Computed values

[r²SCAN+rVV10] α-cristobalite SiO2(101) surface with 4.9 single silanols/nm², etch step (*O)Si(CH3)3 + HF(g) + H2O(g) → *OH + H2O(g) + SiF(CH3)3(g) (HF breaking the last Si-O back bond, with H2O as the proton's relay), 1.63 nm² slab model (remark: charges from the smooth valence density): partial charge (Bader) on the reacting silicon at the transition state = 2.91 e, partial charge (Bader) on the reacting fluorine at the transition state = -0.84 e
[PBEsol on rescaled r²SCAN geometries] TiB2 [P6/mmm], N diffusing interstitially (remark: not checked against measurements; one hop wasn't confirmed by a DFT saddle, so a barrier may be higher; reaching this path from the most stable site may cost more): E_m in the (001) plane (w/o ZPE) = 0.51 eV, energy barrier to diffusion parallel to the (001) plane with zero-point vibrational energy from r2SCAN = 0.48 eV
[RPBE ΔSCF on r²SCAN+rVV10 geometries] bare Co(0001), surface Co atom (bonded to 9 Co, and to O of the adsorbate; 0.1 Å above the adsorbate-free surface's top heavy atom; one of 2 alike) beside intact adsorbed acetone, coverage 1.19 per nm² (remark: its calibration, in a metal, may not carry over; about the mean of a spin-split line): Co 2p3/2 core-level binding energy (CLBE, Fermi-level reference, aligned to one measured peak) = 778.15 eV
[PBEsol] wurtzite ZnO, Au-on-Zn substitution, q = +1, Au displaced from the lattice site after relaxation: length of each of the 2 shortest Au–O contacts, counting neighbors of Au and of its unrelaxed position = 2.00 angstrom, distance r(Au–O) to the 3rd–4th nearest O (counting atoms neighbouring Au or its initial position) = 2.33 angstrom
[HSE06] monoclinic HfO2 [P21/c], In on Hf's site next to Lu on Hf's site, charge -1, spin 1/2, about C1 symmetry (remark: this charge is never the stable one): total spin population on the Hf atoms = -0.02 electrons, total spin population on the In atoms = 0.00 electrons, total spin population on the Lu atoms = 0.00 electrons, total spin population on the O atoms = 1.02 electrons
[r²SCAN] diamond-cubic Ge [Fd-3m], Si on Ge's site next to interstitial F, at the measured lattice, charge +1, C1 symmetry, atom: the defect's F, with 1 Si and 1 Ge as neighbours: Einstein frequency along the stiffest axis (all other atoms fixed) = 544 1/cm, Einstein wavenumber along the intermediate principal axis (all other atoms fixed) = 149 1/cm, Einstein wavenumber along the softest principal axis (all other atoms fixed) = 97 1/cm
[r²SCAN] Sn_Ru substitutional defect in amorphous Ru80P20, arithmetic mean over sites (remark: not checked against measurements; a learned potential made the glass): substitutional formation energy referenced to bulk Sn and bulk Ru = 0.00 eV
[r²SCAN-D4//ωB97X-D3(BJ)] vapor-phase ligand metathesis of TiH3Cl with BH3 giving TiH4 and BH2Cl (remark: not checked against measurements): molar reaction enthalpy Δ_rH at T = 298 K = 121.1 kJ mol⁻¹
[r²SCAN+rVV10] Pd_5/F-TiN(111) (full F layer on the next N sites), most stable cluster geometry obtained, surface reaction not included (remark: this method missed its lab check; rests on an intact structure that is metastable against reacting with the surface; this method wrongly makes the bulk metal magnetic; an idealized termination): energy per atom above the bulk-metal reference = 2.22 eV
[HSE06-D3(BJ)//r²SCAN+rVV10] α-Al2O3(0001) after chlorination, with 5.1 terminal Cl/nm² and 5.1 bridging OH/nm², reaction O-H* + TiCl4 → O-TiCl3* + HCl (first ligand exchange), lateral cell size 1.37 nm² (remark: not checked against measurements): binding energy of the reactant to the surface (negative if bound) = -0.38 eV, reaction energy after byproduct desorption, relative to the separated reactants = 1.46 eV, overall reaction energy at the most favourable site found (isolated reactants → isolated products) = 1.01 eV, E(adsorbed products before desorption) − E(separated reactants) = 1.24 eV, energy of desorption of the volatile reaction product = 0.21 eV
[rev-vdW-DF2] C2H6 adsorbed on the (010) surface of ScSi with mixed Sc/Si termination (lattice parameters c < a < b) (remark: this method missed its lab check on binding energies): harmonic ΔG_ads at 200 °C, 10 Pa = 0.65 eV, harmonic ΔG_ads at 300 °C, 10 Pa = 0.84 eV, harmonic ΔG_ads at 400 °C, 10 Pa = 1.04 eV
[CCSD(T)//ωB97X-D3(BJ)] ion-pair production in the gas phase (e + Fe(CO)3(N2) → N2⁺ + Fe(CO)3⁻ + e) (remark: not checked against measurements; some of this molecule's thresholds have a large triples correction; spin-contaminated; a ground state's spin is unsure): 0 K thermochemical threshold energy = 14.60 eV
[DD-r²SCAN] β-Ga2O3, Sn–vacancy defect pair (Sn_Ga–V_O), Ga site with 6 O at avg. 2.00 Å and O site with 4 Ga at avg. 2.01 Å, spin moment 1 μB for charge +2 and 0 μB for charge +1, metastable state at charges +2 and +1 (remark: one charge is never the lowest (negative U); the pair isn't bound at some charges; such values missed their lab check): PL band width W(0 K) for electron capture by the +2 state = 0.47 eV
[PBEsol] polar orthorhombic (Pca21) HfO2 with Si on 6.25% of the cation sites and Sn on 6.25% of the cation sites, stress-free, one quasi-random Hf28Si2Sn2O64 cell, single domain, axis 1 the long one and 3 along the polarization as counted from fluorite (remark: not checked against measurements; the polar phase is strongly distorted): piezoelectric stress constant e33 = -2.22 C/m2, piezoelectric stress constant e31 = -2.47 C/m2, piezoelectric stress constant e32 = -1.38 C/m2, piezoelectric stress constant e15 = -0.45 C/m2, piezoelectric stress constant e24 = 0.84 C/m2
[r²SCAN-D4//ωB97X-D3(BJ)] gas-phase dissociative electron attachment e⁻ + S(OH)(OtBu) → S(OH)⁻ + OtBu (remark: not checked against measurements): 0 K thermochemical threshold energy = 1.17 eV
[r²SCAN ΔSCF on r²SCAN+rVV10 geometries] pristine NiSi(010) in the Pnma setting with b as the smallest lattice parameter, C atom (bonded to H and 2 C, and to Si of the surface) of intact adsorbed RuCp2, θ = 0.89 nm⁻² (remark: not checked against measurements; the thin slab distorts; the surface is metastable, as it has a lower form; partly dissociated, with a bond stretched by over 18%): E_B(C 1s) + Φ(adsorbate-free surface) − E_B(C 1s, C bonded to H, 2 C and Ru in RuCp2 gas) = -1.03 eV, initial-state part of the C 1s shift (relative to C bonded to H, 2 C and Ru in gaseous RuCp2, after adding the adsorbate-free surface's work function) = 1.10 eV, final-state (screening) part of the C 1s shift (relative to C bonded to H, 2 C and Ru in gaseous RuCp2, after adding the adsorbate-free surface's work function) = -2.13 eV